Formula  System  Method  Remark  Result
the reaction HCOOH* → HCO* + OH* on Mo(110) precovered with 10.7 CO per nm²  1.12 nm² cell  harmonic transition-state theory on optB88-vdW//rev-vdW-DF2  the same calculation in rev-vdW-DF2 missed its lab check on clean surfaces' barriers; the barrier may be too high, as the path starts above the reactants' lowest state  log10 of the rate constant of the forward reaction in s⁻¹ at 200 °C 5.0; log10 of the rate constant of the forward reaction in s⁻¹ at 300 °C 6.4; log10 of the rate constant of the forward reaction in s⁻¹ at 400 °C 7.4; base-10 logarithm of the per-site reverse rate constant in s⁻¹ at 300 °C and unit coverages -1.5
reaction Ir(EtCp)(CO)2* → Ir(CO)2* + (EtCp)* on Ir(111)  -  harmonic transition-state theory on RPBE//rev-vdW-DF2  an adsorbate's ring lies on the surface, and has nearly left its metal  log10 of the rate constant of the forward reaction in s⁻¹ at 200 °C 10.2; log10 of the rate constant of the forward reaction in s⁻¹ at 300 °C 10.7; log10 of the rate constant of the forward reaction in s⁻¹ at 400 °C 11.1
CH3CH2I* dissociation to C2H5* and I* on Rh(111) with 1.9 preadsorbed methylcyclopentadienyl groups per nm²  supercell area of 1.57 nm²  harmonic transition-state theory on optB88-vdW//rev-vdW-DF2  the same calculation in rev-vdW-DF2 missed its lab check on clean surfaces' barriers  log10 of the rate constant of the forward reaction in s⁻¹ at 200 °C 9.8; log10 of the rate constant of the forward reaction in s⁻¹ at 300 °C 10.4; log10 of the rate constant of the forward reaction in s⁻¹ at 400 °C 10.8; base-10 logarithm of the per-site reverse rate constant in s⁻¹ at 300 °C and unit coverages -1.4
the reaction AlH2(acac)* → AlH(acac)* + H* on Al/Cu-terminated θ-CuAl2(101)  acac: acetylacetonate  harmonic transition-state theory on optB88-vdW//rev-vdW-DF2  the same calculation in rev-vdW-DF2 missed its lab check on barriers; the surface itself rearranges  log10 of the rate constant of the forward reaction in s⁻¹ at 200 °C 10.7; log10 of the rate constant of the forward reaction in s⁻¹ at 300 °C 11.0; log10 of the rate constant of the forward reaction in s⁻¹ at 400 °C 11.3; base-10 logarithm of the per-site reverse rate constant in s⁻¹ at 300 °C and unit coverages 8.5; log10 of the probability of reaction per surface impingement from the gas at 300 °C 0.0
dissociation of Zn(acac)* into Zn* and acac* on Pt(111)  acac: acetylacetonate  harmonic transition-state theory on rev-vdW-DF2  this method missed its lab check on barriers  log10 of the rate constant of the forward reaction in s⁻¹ at 200 °C 2.3; log10 of the rate constant of the forward reaction in s⁻¹ at 300 °C 4.2; log10 of the rate constant of the forward reaction in s⁻¹ at 400 °C 5.5; base-10 logarithm of the per-site reverse rate constant in s⁻¹ at 300 °C and unit coverages 11.6
reaction Ru(EtCp)(dmpd)* → Ru(dmpd)* + (EtCp)* on Ru(0001) precovered with 7.5 NH per nm²  1.59 nm² cell, dmpd: 2,4-dimethylpentadienyl  harmonic transition-state theory on optB88-vdW//rev-vdW-DF2  the same calculation in rev-vdW-DF2 missed its lab check on clean surfaces' barriers; the layer has a lower arrangement that the search missed; DFT didn't follow the whole path; may be too fast, as any rise to the separated fragments isn't counted  log10 of the rate constant of the forward reaction in s⁻¹ at 200 °C -1.9; log10 of the rate constant of the forward reaction in s⁻¹ at 300 °C 0.9; log10 of the rate constant of the forward reaction in s⁻¹ at 400 °C 2.9; log10 of the unblocked reaction probability per gas-surface encounter at 300 °C (no blocking by the layer) -7.8
elementary step MoI4* → MoI3* + I* on the Si termination of tetragonal MoSi2(112) at 8.1 nm⁻² Cl precoverage  supercell area of 1.24 nm²  harmonic transition-state theory on r2SCAN+rVV10//rev-vdW-DF2  the same calculation in rev-vdW-DF2 missed its lab check on clean surfaces' barriers; the surface itself rearranges; it may split as it lands; the layer has a lower arrangement that the search missed; the layer rearranges into a higher form than its reference, and a lower one may exist; may include a further rebuilding of the surface; no saddle, and the path may rise further; may be too fast, as any rise to the separated fragments isn't counted  log10 of the rate constant of the forward reaction in s⁻¹ at 200 °C -6.9; log10 of the rate constant of the forward reaction in s⁻¹ at 300 °C -3.7; log10 of the rate constant of the forward reaction in s⁻¹ at 400 °C -1.4
reaction ZrCpCl3* → Zr(cyclo[CCHCHCHCH])Cl3* + H* on Si-terminated ZrSi2(021) (axes c < a < b)  -  harmonic transition-state theory on RPBE//rev-vdW-DF2  the barrier may be too low, as DFT didn't follow the whole path; the reactant is unbound in this method, so this means little  log10 of the rate constant of the forward reaction in s⁻¹ at 200 °C 0.1; log10 of the rate constant of the forward reaction in s⁻¹ at 300 °C 2.3; log10 of the rate constant of the forward reaction in s⁻¹ at 400 °C 3.8
reaction Al(CH3)2Cl* → Al(CH3)Cl* + CH3* on Al-terminated RuAl(100) precovered with 1.9 tmm per nm²  1.07 nm² cell, tmm: trimethylenemethane  harmonic transition-state theory on r2SCAN+rVV10//rev-vdW-DF2  the same calculation in rev-vdW-DF2 missed its lab check on clean surfaces' barriers; the barrier may be too high, as the path starts above the reactants' lowest state; no saddle, and the path may rise further; may be too fast, as any rise to the separated fragments isn't counted  log10 of the rate constant of the forward reaction in s⁻¹ at 200 °C 1.6; log10 of the rate constant of the forward reaction in s⁻¹ at 300 °C 3.4; log10 of the rate constant of the forward reaction in s⁻¹ at 400 °C 4.7; log10 of the unblocked reaction probability per gas-surface encounter at 300 °C (no blocking by the layer) 0.0
reaction Ni(EtCp)2* → Ni(EtCp)* + (EtCp)* on Al/Ni-terminated NiAl(110) precovered with 1.8 CH3CH(CH2)CH3 per nm²  supercell area of 1.64 nm²  harmonic transition-state theory on RPBE//rev-vdW-DF2  DFT didn't follow the whole path; may be too fast, as any rise to the separated fragments isn't counted; the reactant is unbound in this method, so this means little  log10 of the rate constant of the forward reaction in s⁻¹ at 200 °C -1.1; log10 of the rate constant of the forward reaction in s⁻¹ at 300 °C 1.4; log10 of the rate constant of the forward reaction in s⁻¹ at 400 °C 3.1
reaction Hf(CpH)(NH2)* → Hf(CpH)* + NH2* on Hf/N-terminated HfN(100)  -  harmonic transition-state theory on r2SCAN+rVV10//rev-vdW-DF2  the same calculation in rev-vdW-DF2 missed its lab check on barriers  log10 of the rate constant of the forward reaction in s⁻¹ at 200 °C -1.1; log10 of the rate constant of the forward reaction in s⁻¹ at 300 °C 1.4; log10 of the rate constant of the forward reaction in s⁻¹ at 400 °C 3.1; base-10 logarithm of the per-site reverse rate constant in s⁻¹ at 300 °C and unit coverages 11.0